* interstitial F at the Σ11 (113)[1-10] symmetric tilt grain boundary in fluorite CoSi2, one solute atom per 0.94 nm²: RPBE (remark: not checked against measurements) energy of the solute at its most stable segregation site minus that at an interstitial site in bulk CoSi2 -2.62 eV
* interfacial fluorine interstitial in coincidence-matched CoSi2(111)/Ru(0001) with the CoSi2 slab terminated by Si, areal solute density 1/0.86 nm⁻², commensurate 7:13 surface cells, θ = 5.2°, ε(Ru) = 2%, 2%: RPBE (remark: not checked against measurements; an idealized interface, with no sites tried inside the Ru) energy of the solute at its most stable segregation site minus that at an interstitial site in bulk CoSi2 -1.12 eV
* interstitial F at the Si-terminated CoSi2(111) ∥ N-terminated WC-prototype TaN(0001) coincidence interface, 1 solute per 0.86 nm², 7:12 surface unit cell match, twist angle 10.9°, TaN strain -2.2% and -2.2%: RPBE (remark: not checked against measurements; an idealized interface, with no sites tried inside the TaN; a lower structure may exist; the clean interface may be only metastable) energy of the solute at its most stable segregation site minus that at an interstitial site in bulk CoSi2 -2.94 eV